DFT results

According to HSE06, substitutional Ge on the P site (4-fold site) in Cd4CsP3 (space group P4/mmm) (1 in every 12 substituted) has a calculated highest occupied to lowest unoccupied eigenvalue gap of 0.000 eV and a largest local spin magnetic moment μ_spin of 0.238 μ_B.
According to DD-RSH-CAM, In substituting for Pb in zero-dimensional perovskite Cs4PbBr6 (space group R-3c) (1 in 4) has a calculated highest occupied to lowest unoccupied eigenvalue gap of 2.433 eV, a total spin moment ms of the cell of 1 μ_B and a largest local spin magnetic moment μ_spin of 0.451 μ_B.
According to PBEsol, substitutional Pd on the In site in indium(III) phosphide (InP) (1 in every 16 substituted) (remark: doubtful: the moment doesn't fit the electron count, so bands are partly filled on this k-mesh) has a calculated highest occupied to lowest unoccupied eigenvalue gap of 0.000 eV.
At the r2SCAN level, In3BN4 (space group P-43m) shows a calculated highest occupied to lowest unoccupied eigenvalue gap of 0.016 eV.